{"compound": "Mo(110) with one threefold-site O atom per two top-layer Mo atoms (2×1 periodicity)", "system": "surface Mo atom (bonded to 2 O and 10 Mo, and to C of the adsorbate; 1.0 Å below the adsorbate-free surface's top heavy atom) beside intact adsorbed tricarbonyl(1,3-cyclohexadiene)ruthenium, areal coverage of 0.89 per square nanometer", "method": "PBEsol ΔSCF on r2SCAN+rVV10 geometries", "remark": "its lab check passed, but had no case like this; at best metastable, as a reacted form is lower", "Mo 3d5/2 core-electron binding energy (CEBE) from E_F on a scale anchored to one measured line [eV]": 228.19, "Mo 3d5/2 core-level shift with respect to the substrate line [eV]": 0.29}